DFT results

crystal & symmetry & case & theory & remark & result \\
\hline
Co & P6$_{3}$/mmc, No. 194 & brittle cleavage on a (0001) plane containing an interstitial nitrogen layer, 4.78 N per nm² or 1 per 4 primitive cells of the plane, neutral cell, cut between atomic planes 1.98 Å apart & RPBE on rescaled PBEsol geometries & not checked against measurements & change in the rigid work of separation per N atom (from the pure crystal's) -0.64 eV; peak traction (in rigid separation, estimated at PBEsol's peak opening) 29.9 GPa; relative change in the peak traction (from the pure crystal's, estimated at PBEsol's peak opening) 3.5 % \\
Si & Fd-3m, No. 227 & brittle cleavage on a (111) plane containing an interstitial nitrogen layer, 1.95 N per nm² or 1 per 4 primitive cells of the plane, neutral cell, cut between atomic planes 2.36 Å apart & r2SCAN+rVV10 on r2SCAN geometries & not checked against measurements & change in the rigid work of separation per N atom (from the pure crystal's) -0.15 eV; peak traction (in rigid separation, estimated at r2SCAN's peak opening) 25.0 GPa; relative change in the peak traction (from the pure crystal's, estimated at r2SCAN's peak opening) 9.8 % \\